{"formula": "Rh2 Y2 Zn15", "sg": "R3̄m, no. 166", "xc": "r2SCAN meta-GGA", "compression modulus [GPa]": 103}
{"formula": "Hf1 O2", "sg": "C2/m, no. 12", "xc": "r2SCAN meta-GGA", "compression modulus [GPa]": 183, "measured": "Hf1 O2 (PbCl2 type, Pnma): bulk modulus = 340 GPa"}
{"formula": "C1 Co2 Ru1 Zn1", "sg": "P4/mmm, no. 123", "xc": "r2SCAN meta-GGA", "compression modulus [GPa]": 215}
{"formula": "hcp Zn", "sg": "P63/mmc", "xc": "r2SCAN meta-GGA", "compression modulus [GPa]": 80, "measured": "bulk modulus = 69.4 GPa"}
{"formula": "Cs2LiInBi2", "sg": "Ibam", "xc": "r²SCAN+rVV10", "compression modulus [GPa]": 17}
{"formula": "Al2 As4 Ca3", "sg": "Pnnm, no. 58", "xc": "r2SCAN meta-GGA", "compression modulus [GPa]": 51}
{"formula": "Al5 Hf3", "sg": "Pmmm, no. 47", "xc": "r2SCAN meta-GGA", "compression modulus [GPa]": 114}
{"formula": "Cu3 Sr3 Zn1", "sg": "Cmcm, no. 63", "xc": "r2SCAN meta-GGA", "compression modulus [GPa]": 38}